First-principles data

Crystal; Symmetry; Case; Functional; Result
Mg2CdTe3; Cc; -; HSE06; "BTE-calculated a-axis lattice thermal conductivity κL at T = 300 K at the HSE06 level 5.45 W/(m·K); bb component of the lattice thermal conductivity tensor at 300 K (BTE with HSE06 force constants) 5.09 W/(m·K); lattice thermal conductivity along the c axis at 300 K (BTE, HSE06) 5.64 W/(m·K); phonon mean free path at 50% cumulative lattice thermal conductivity at 300 K (BTE, HSE06) 185.8 nm; average lattice thermal conductivity without isotope scattering at 300 K from the Boltzmann transport equation using HSE06 5.41 W/(m·K); Γ_4ph/Γ_total of heat-carrying modes (300 K, BTE, HSE06) 16.0 %"
Mg₂Ge₂As₃P; C2; -; r²SCAN; phonon thermal conductivity along the c axis at 300 K from r2SCAN Boltzmann transport calculations 13.56 W/(m·K)
ZrTaN₂; P4/mmm; -; r²SCAN; "reflectivity difference ΔR between polarisations at λ = 633 nm 4 points; a* − b* -7.4"
Sc₂InAl; Fm3̄m; -; r²SCAN; "rigidity modulus 33 GPa; Young's modulus E 86 GPa"
Hf₅Ga₂C₃; R3̄m; -; the Boltzmann equation for a metal (r²SCAN, scaled by Ziman's formula, with PBEsol's spin-orbit correction); r2SCAN Ziman electron-phonon resistivity at 77 K, SOC-corrected where applicable 3.84 μΩ cm
CuAlTeS; I212121; -; r²SCAN with the gap of HSE06, with independent particles; highest principal refractive index n_max (1310 nm) 2.67
Mg₄Te₃Se; P4̄m2; temperature: 300; HSE06; lattice thermal conductivity along the c axis at 300 K (BTE, HSE06) 9.97 W/(m·K)
Cu₂ZnGeTe₂S₂; Pmn2₁; -; r²SCAN; calculated Kane energy parameter of the lowest vertical band-to-band transition 1.62 eV